{"formula": "Pd5Zn2In", "sg": "#55", "xc": "r²SCAN", "atomic volume [A^3/atom]": 15.2}
{"formula": "Pd2Pt5Zn2", "sg": "#12", "xc": "r²SCAN", "magnitude of C_Q(Zn) [MHz]": 5.26, "highest NQR transition frequency for Zn [MHz]": 1.47}